| compound | symmetry | case | theory | remark | result |
|---|---|---|---|---|---|
| InGaS3 | Cmc21 | interstitial S, in the growth that favours it most | r2SCAN+rVV10 with HSE06 band edges | - | formation energy with Fermi level at valence band top (charge -2) 6.34 eV |
| WO$_{2}$Cl$_{2}$ (tungsten dichloride dioxide) | Pmc2$_{1}$, #26 | W-site vanadium, equilibrated with the crystal's decomposition phases | r2SCAN+rVV10 with HSE06 band edges | further charges may be stable | formation energy with Fermi level at valence band top (charge +1) 1.69 eV; formation energy with Fermi level at valence band top (charge 0) 3.27 eV; formation energy with Fermi level at valence band top (charge -1) 4.29 eV; formation energy with Fermi level at valence band top (charge -2) 7.63 eV |
| ordered Mg$_{0.5}$Hg$_{0.5}$Se | P3m1, #156 | missing Mg atom (VMg), in the growth limit that most favours this defect | r2SCAN+rVV10 with HSE06 band edges | - | formation energy with Fermi level at valence band top (charge -2) 2.84 eV |
| α-copper indium diselenide | - | missing Cu atom (VCu), in the growth limit that most favours this defect | r2SCAN with HSE06 band edges | - | formation energy with Fermi level at valence band top (charge 0) 0.43 eV; formation energy with Fermi level at valence band top (charge -1) 0.47 eV |